r2SCAN+rVV10 predicts that a sheet of Li2ReBr6 (P-31m) (2 layers) (remark: not the ground state) has a cleavage energy E$_{cl}$ of 0.2 J/m^2.
r²SCAN predicts that the cesium iron hydride Cs$_2$FeH$_4$ (I4/mmm) has a V/N of 24 Å³ per atom.
PET-OMAD-S+D3(BJ) (machine-learned potential) gives Ge substituting for Ga in ZnGaNO (Pca21) (1 in 8) a substitution energy of 0.9 eV.
HSE gives SrCaSnPbTe4 (P2/m) a theoretical bandgap of 1.7 eV.
HSE predicts that a neutral Si-on-C antisite (site 3 of 3) in Mo4C3Si (Pmm2) (32-atom cell, from the pure elements) (remark: doubtful: it includes the strain energy of another functional's geometry) has a defect formation energy of 0.1 eV.
r²SCAN gives the cobalt palladium copper oxide CoPd$_2$CuO (P4/mmm) (remark: doubtful) a V/N of 13 Å³ per atom.
HSE predicts that As substituting for O in cubic SrTiO3 (Pm-3m) (1 in 24) has a net magnetic moment of the simulation cell (spin only) of 1 μ_B and a largest on-site spin moment of 0.358 μ_B.
HSE predicts that Ti substituting for Hf in HfZr2MoN4 (P3m1) (1 in 4) (remark: doubtful: it includes the strain energy of another functional's geometry) has a substitution energy of -0.1 eV.
TM predicts that the zirconium titanium molybdenum nitride Zr$_2$TiMo$_3$N$_6$ (P312) has a density of states within about 0.4 eV of the Fermi energy of 0.348 states/eV per atom.
r²SCAN predicts that a neutral O vacancy (site 4 of 8) in lithium niobium oxide LiNb$_3$O$_8$ (P1) (36-atom cell, from the pure elements) has a defect formation energy of 5.3 eV.
r²SCAN gives a neutral N interstitial in Sc6ZnAl5 (Cmmm) (36-atom cell) a largest displacement of a host atom of 0.219 Å.
HSE gives a neutral B vacancy (site 3 of 3) in Ga$_2$AlB$_3$As$_6$ (Cm) (48-atom cell) a theoretical largest E$_g$ near the Fermi energy of 0.804 eV and a theoretical energy gap between occupied and unoccupied states of 0.000 eV.
PET-OMat-S (machine-learned potential) gives neutral antisite Nb on the Sc sublattice in Sc-Nb-Zn compound Sc$_2$NbZn (P4/mmm) (32-atom cell, from the pure elements) a defect formation energy of 0.5 eV.
rVV10 predicts that the zirconium tantalum selenide ZrTaSe$_4$ (P$\bar{3}$m1) has a density of states within about 0.4 eV of the Fermi energy of 0.396 states/eV per atom.
HSE gives the (010) surface of Ti3MoC4 (C2/m) (7.6 Å film) a density of states within about 0.2 eV of the Fermi energy of 0.248 states/eV per atom.
r²SCAN gives a neutral Si vacancy (site 2 of 5) in GeSi$_8$C$_3$ (Pmm2) (48-atom cell) a density of states within about 0.4 eV of the Fermi energy of 0.159 states/eV per atom.